Computed values

HSEsol run on rhombohedral Ga2O3 (gallium(III) oxide) (R3m, #160) finished: calculated band gap = 3.62 eV; vs observed: Ga2O3 (C2/m): band gap 4.85 eV (300 K)
HSE06@PBE run on monoclinic K2GeBr6 (P21/c, #14) finished: calculated band gap = 2.01 eV
DFT-PBEsol run on monoclinic MnVNP (Cc, #9), +1.6% biaxial strain in the (001) plane, other dimensions held finished: calculated band gap = 0.00 eV
LAK run on hexagonal WAsBr (P-6m2, #187), at 3 GPa finished: calculated band gap = 0.00 eV
HSE06@PBE run on CaCH2O3Cl (C2/m) finished: calculated band gap = 5.24 eV
DFT-PBE run on cubic BaTiO3 (Pm-3m) finished: calculated band gap = 1.89 eV; vs observed: band gap 3.41 eV (thermal gap from high-temperature equilibrium conductivity (above 600 C), conductivity minimum vs PO2)
DFT (LDA) run on orthorhombic ScB3N4 (Pmm2, #25) finished: calculated band gap = 0.00 eV
PBE0 run on orthorhombic InS (indium monosulfide) (Pnnm, #58) finished: calculated band gap = 2.91 eV; vs observed: band gap 2.07 eV (orthorhombic, 4.2 K)